When [Ru(C7H4O3)(H2O)4]+ in aqueous media (octahedral, doublet, ligand bound by 1 carboxyl O and 1 phenolic O; ligand, in any protonation state: salicylate) is calculated with B3LYP-D4/C-PCM with no outer waters, the bond length from Ru to the ligand's phenolic O is 1.929 Å, the Ru-O(carboxy) bond length is 1.989 angstrom, the shortest Ru–OH2 bond length is 2.088 angstrom and the length of the longest ruthenium–water bond is 2.118 angstrom.